With LDA, we obtain for the tetragonal HfO2 (100) surface (10.8 Å film) (remark: doubtful: the cells may differ in a second way, such as a distortion that only some of them made, so their differences needn't come from the stated change) a surface formation energy of 1.45 J/m^2.

With MACE-MPA-0 (machine-learned potential), we obtain for the IrO2 (001) surface (P42/mnm) (6.4 Å film) a surface formation energy of 2.04 J/m^2.

Calculations on the FeB-type TiSi (001) surface (19.9 Å film) with MACE-MPA-0 (machine-learned potential) yield a surface formation energy of 2.36 J/m^2.

With PBEsol, we obtain for the Sr2MgB2S6 (100) surface (C2/m) (9.7 Å film) a surface formation energy of 0.49 J/m^2.

Calculations on the B2 RuAl (110) surface (8.4 Å film) with PBE (remark: doubtful: it includes the strain energy of another functional's geometry) yield a surface formation energy of 2.22 J/m^2.

Calculations on the (10-10) surface of MgYTl (P-62m) (19.6 Å film) with MACE-MPA-0 (machine-learned potential) yield a surface formation energy of 1.02 J/m^2.

Calculations on the (110) surface of AgO4I (I-42m) (7.4 Å film) with PBEsol (remark: doubtful: it includes the strain energy of another functional's geometry) yield a surface formation energy of 0.09 J/m^2.

With r2SCAN+rVV10, we obtain for the AgCuAl (100) surface (Imm2) (4.5 Å film) (remark: doubtful: it includes the strain energy of another functional's geometry) a surface formation energy of 1.64 J/m^2.

Calculations on the MoIr3 (111) surface (Pm-3m) (4.4 Å film) with LDA (VWN) (remark: doubtful: it includes the strain energy of another functional's geometry) yield a surface formation energy of 2.78 J/m^2.

In the lab, ZrO2 (monoclinic, P21/c) shows a mean surface energy of 2.9 J/m² (surface enthalpy, hydrated surface, averaged over facets, calorimetry on nanoparticles). With MACE-MPA-0+D3(BJ) (machine-learned potential), we obtain for the monoclinic ZrO2 (001) surface (P21/c) (10.4 Å film) a surface formation energy of 1.49 J/m^2.

Calculations on the rock-salt ZrN (001) surface (13.8 Å film) with SevenNet-l3i5 (machine-learned potential) yield a surface formation energy of 1.19 J/m^2.

Calculations on the (100) surface of Pb4TeSSe2 (I4/mmm) (15.4 Å film) with PET-OMat-S (machine-learned potential) yield a surface formation energy of 0.14 J/m^2.